According to DD-PBE0 on HSE06 geometries, substitutional Li on the Al site next to substitutional S on the N site in w-AlN (charge +1, spin 1, about Cs symmetry, nucleus: Al with 4 N at 1.87 to 1.89 Å, 1.89 Å from the atom with the most spin, mean of 4 alike) (remark: the isotropic part lacks core polarization) has a ²⁷Al isotropic hyperfine coupling constant of -13.9 MHz and a ²⁷Al anisotropic hyperfine constant b (A∥ = a + 2b) of 0.43 MHz.
At the r²SCAN on HSE06 geometries level, substitutional vanadium on the Al site in α-Al₂O₃ [R3̄c] (charge -1, spin 3/2, about C3 symmetry, nucleus: Al with 6 O at 1.80 to 2.00 Å, 3.23 Å from the atom with the most spin, mean of 3 alike) (remark: the isotropic part lacks core polarization) shows a ²⁷Al isotropic hyperfine coupling constant of 4.00 MHz and a ²⁷Al anisotropic hyperfine constant b (A∥ = a + 2b) of 0.60 MHz.